Simulation summary

Within r²SCAN, W2MoO7 (space group P21) is found to have a ΔHf of -2.18 eV/atom.
Within r²SCAN, Mn2CaGeN4 (space group Cmcm, #63) is found to have a ΔHf of -0.49 eV/atom.
Ag4P3 (space group P-1, #2) was studied in r2SCAN+rVV10, where its ΔHf equals 0.01 eV/atom.
Within r²SCAN, GaB (space group P-1, #2) is found to have a ΔHf of 0.07 eV/atom.
Cs5KAsI3 (space group P21) was studied in r²SCAN, where its ΔHf equals -1.20 eV/atom.
Pb3CdZn2O12H6 (space group P21/c, #14) was studied in r2SCAN+rVV10, where its ΔHf equals -1.21 eV/atom.
SnZr2O6 (space group Pc, #7) was studied in r2SCAN+rVV10, where its ΔHf equals -3.15 eV/atom.
Within r2SCAN+rVV10, Zr2WO7 (space group I4/mcm) is found to have a ΔHf of -2.97 eV/atom.
InGa3O6 (space group C2/c) was studied in r²SCAN, where its ΔHf equals -2.00 eV/atom.
Within r2SCAN+rVV10, La2SiN2S2 (space group P-1, #2) is found to have a ΔHf of -1.88 eV/atom.
Within r2SCAN+rVV10, antiperovskite Ca3BiN (space group Pm-3m) is found to have a ΔHf of -1.25 eV/atom.
Within r²SCAN, Mn3Cu2Te4 (space group Pna21, #33) is found to have a ΔHf of -0.36 eV/atom.